Calculated properties

Task: estimate the r2SCANh result for CaFeO6Si2 hedenbergite.
Answer: elastic constant C33 269 GPa, elastic constant C44 68.1 GPa and elastic constant C66 33.2 GPa

Task: estimate the r2SCAN result for CsGeI3 (space group R3m).
Answer: formation energy -0.94 eV per atom